monoclinic Fe5Al2SiB2 (Pm) / DFT (r2SCAN) / shortest Fe–B bond length 2.02 Å / shortest Fe–Si bond length 2.27 Å / shortest Al–B bond length 2.39 Å
trigonal Ca3Au4In2Ga2 (P-3m1) / DFT (r2SCAN) / shortest Au–Ga bond length 2.67 Å / shortest Au–In bond length 2.80 Å / shortest Ca–Au bond length 2.99 Å
rhombohedral Tc2O3F3 (R-3) / DFT (r2SCAN) / shortest Tc–O bond length 1.79 Å / shortest Tc–F bond length 2.03 Å
orthorhombic Y2AuSe (Cmcm) / DFT (r2SCAN) / shortest Y–Se bond length 2.91 Å / shortest Y–Au bond length 2.95 Å
SrCa8Rh2 (C2/m) / DFT (r2SCAN) / shortest Ca–Rh bond length 2.81 Å / shortest Sr–Ca bond length 3.86 Å
rhombohedral Nb2MnFe3 (R-3m) / DFT (r2SCAN) / distance between nearest iron atoms 2.43 Å / shortest Mn–Fe bond length 2.46 Å / shortest Nb–Mn bond length 2.84 Å
trigonal Cu2MnSbO4 (P-3m1) / r2SCAN+U / shortest Cu–O bond length 1.79 Å / shortest Mn–O bond length 2.13 Å / shortest Sb–O bond length 2.29 Å
tetragonal K2CdGeSe4 (I-4) / r2SCAN+rVV10 / shortest Ge–Se bond length 2.36 Å / shortest Cd–Se bond length 2.64 Å / shortest K–Se bond length 3.15 Å
tetragonal Ba2Ag2ZnO2Se2 (I4/mmm) / DFT (r2SCAN) / shortest Zn–O bond length 2.11 Å / shortest Ba–O bond length 2.75 Å / shortest Ag–Se bond length 2.76 Å
tetragonal Ba2CeTa2N6 (I4/mmm) / DFT (r2SCAN) / shortest Ta–N bond length 1.87 Å / shortest Ce–N bond length 2.51 Å / shortest Ba–N bond length 2.86 Å
BaLaZn10 (Pmmm) / DFT (r2SCAN) / distance between nearest zinc atoms 2.63 Å / shortest La–Zn bond length 3.16 Å / shortest Ba–Zn bond length 3.22 Å
BaSrReN3 (P63/mmc) / DFT (r2SCAN) / shortest Re–N bond length 1.78 Å / shortest Sr–N bond length 2.60 Å / shortest Ba–N bond length 3.18 Å
monoclinic K2CaMg5Si8O22(OH)2 (C2) / DFT (r2SCAN) / shortest H–O bond length 0.96 Å / shortest Si–O bond length 1.57 Å / shortest Mg–O bond length 2.02 Å / shortest Ca–O bond length 2.38 Å / shortest K–O bond length 2.60 Å
monoclinic Cs2KAcCl6 (P21/c) / r2SCAN+rVV10 / shortest Ac–Cl bond length 2.86 Å / shortest K–Cl bond length 3.02 Å / shortest Cs–Cl bond length 3.46 Å
monoclinic TiNb3In (C2/m) / DFT (r2SCAN) / distance between nearest niobium atoms 2.64 Å / shortest Ti–Nb bond length 2.67 Å / distance between nearest indium atoms 2.89 Å
rhombohedral AcMgSnBr (R-3m) / r2SCAN+rVV10 / shortest Mg–Sn bond length 2.93 Å / shortest Ac–Br bond length 3.22 Å
tetragonal SrAu2GaGe (P4/nmm) / DFT (r2SCAN) / shortest Au–Ge bond length 2.56 Å / shortest Au–Ga bond length 2.61 Å / shortest Sr–Ge bond length 3.39 Å
tetragonal RbTl2Cu2F7 (I4/mmm) / DFT (r2SCAN) / shortest Cu–F bond length 1.90 Å / shortest Tl–F bond length 2.85 Å / shortest Rb–F bond length 2.87 Å
monoclinic Ba3CuIn (C2/m) / DFT (r2SCAN) / distance between nearest copper atoms 2.45 Å / shortest Ba–Cu bond length 3.12 Å / shortest Ba–In bond length 3.62 Å
Ni2CuBi4 (Cmcm) / r2SCAN+rVV10 / shortest Ni–Cu bond length 2.42 Å / shortest Ni–Bi bond length 2.65 Å
orthorhombic LiYbAs (Pnma) / DFT (r2SCAN) / shortest Li–As bond length 2.60 Å / shortest Yb–As bond length 2.95 Å
tetragonal Sr2CrO3Cl (P4/nmm) / r2SCAN+U / shortest Cr–O bond length 1.88 Å / shortest Sr–O bond length 2.44 Å / shortest Cr–Cl bond length 2.95 Å
tetragonal La2ZrPt3Ge4 (P-4m2) / DFT (r2SCAN) / shortest Pt–Ge bond length 2.51 Å / shortest Zr–Ge bond length 2.71 Å / shortest La–Pt bond length 3.31 Å
Mg2Ir3PtSi4 (P-4m2) / DFT (r2SCAN) / shortest Ir–Si bond length 2.35 Å / shortest Pt–Si bond length 2.41 Å / shortest Mg–Ir bond length 2.99 Å
orthorhombic V4ZnGa3 (Pmna) / DFT (r2SCAN) / shortest V–Ga bond length 2.65 Å / shortest V–Zn bond length 2.66 Å
monoclinic Sr3ScRu2O9 (P21/c) / DFT (r2SCAN) / shortest Ru–O bond length 1.93 Å / shortest Sc–O bond length 2.07 Å / shortest Sr–O bond length 2.53 Å
NaPb2MnBr8 (P2/m) / r2SCAN+U+rVV10 / shortest Mn–Br bond length 2.62 Å / shortest Na–Br bond length 2.89 Å / shortest Pb–Br bond length 2.92 Å
orthorhombic W5NiIr6 (Immm) / DFT (r2SCAN) / shortest W–Ir bond length 2.70 Å / shortest Ni–Ir bond length 2.71 Å
monoclinic C8H8Br2N2O3 (Cc) / r2SCAN+rVV10 / shortest H–O bond length 0.98 Å / shortest C–H bond length 1.09 Å / shortest C–N bond length 1.15 Å / shortest O–N bond length 1.22 Å / distance between nearest carbon atoms 1.45 Å / shortest C–Br bond length 1.96 Å
orthorhombic Bi2CuZrS5 (Cmc21) / r2SCAN+rVV10 / shortest Cu–S bond length 2.28 Å / shortest Zr–S bond length 2.46 Å / shortest Bi–S bond length 2.66 Å
YRh2PdB (P4/mmm) / DFT (r2SCAN) / shortest Rh–B bond length 2.10 Å / shortest Pd–B bond length 2.11 Å / shortest Y–Pd bond length 2.96 Å
MoMn4Zn (F-43m) / DFT (r2SCAN) / distance between nearest manganese atoms 2.37 Å / shortest Mn–Zn bond length 2.80 Å / shortest Mo–Mn bond length 2.81 Å